Crystal  Case  Theory  Remark  Mean internuclear distance r of the bonds taking part in the stretch [Å]
SiO$_{2}$(101) (α-cristobalite, 4.9 single silanols/nm²)  band of the antisymmetric Ga-C stretch of CH3 bonded to Ga (2 modes per cell) at the reacting site after the step Hf-O-H* + GaMe3 → Hf-O-GaMe2* + CH4 (earlier: HfCl4 binds at O-H and loses Cl as HCl, then H2O replaces the grafted group's Cl with OH, releasing HCl (three times)), cell area 1.6 nm²  rev-vdW-DF2  the product may have lower forms  1.959